## uncovered (110) face of tungsten, W atom (in Cl3W; bonded to 3 Cl, and to 4 W of the surface) of the adsorbed product of the step WCl4* → WCl3* + Cl* (earlier: WCl5 dissociates at its bond to Cl), coverage = 0.88/nm2
r2SCAN+rVV10 results
remark: the product may have lower forms
length of the shortest tungsten–chlorine bond: 2.37 Å
longest W-Cl bond distance: 2.55 Å
shortest bond length W-W (to the surface): 2.52 Å
longest bond length W-W (to the surface): 3.31 Å
height h above the top non-H atom of the adsorbate-free slab: 2.0 Å